DFT results

According to RPBE ΔSCF on r2SCAN+rVV10 geometries, a surface Ti atom (bonded to 7 Si, and to N of the adsorbate; level with the adsorbate-free surface's top heavy atom) beside intact adsorbed aniline on clean (001)-oriented C54 TiSi2 surface (θ = 0.64 nm⁻²) (remark: its lab check passed, but had no case like this; the thin slab distorts; the surface is metastable, as it has a lower form; a bond of the surface opens) has a core-level Ti 2p3/2 binding-energy shift (relative to the substrate's own line) of 0.52 eV.
According to RPBE ΔSCF on r2SCAN+rVV10 geometries, a surface Ti atom (bonded to 5 N, and to Si of the adsorbate; 0.1 Å below the adsorbate-free surface's top heavy atom) beside intact adsorbed Si2Cl6 on clean TiN(100) (θ = 0.86 nm⁻²) (remark: its lab check passed, but had no case like this; partly dissociated, with a bond stretched by over 18%) has a core-level Ti 2p3/2 binding-energy shift (relative to the substrate's own line) of -0.11 eV.